Calculated properties

According to HSE06, Ba4NF5 [P2/m] has a calculated electronic band gap of 2.6 eV.